Calculations on K2S2O7 (C2) with HSE06 hybrid DFT yield a theoretical energy gap of 6.94 eV.